Calculated properties

Crystal; Space group; Method; ΔEf [eV per atom]
HfWS2Te2; P3m1; r²SCAN+rVV10; -0.78